| Crystal | Case | Functional | Remark | Electric quadrupole coupling constant C_Q of the O-17 nucleus [MHz] | Electric field gradient asymmetry parameter |
|---|---|---|---|---|---|
| a-InGaZnO4 cooled at a rate of 270 × 10¹² K/s | O atom (bonded to 2 Ga and 1 Zn; 3.44 Å from the defect) at an O vacancy holding two H (charge +2; as one H on metal and a hydroxyl; the missing O was bonded to 2 In, 1 Ga and 1 Zn; nearest metals Ga at 1.7 Å, Zn at 2.2 Å, In at 2.3 Å, In at 2.3 Å and In at 3.7 Å) | r²SCAN | such values missed their lab check; a learned potential made the glass | 5.32 | 0.18 |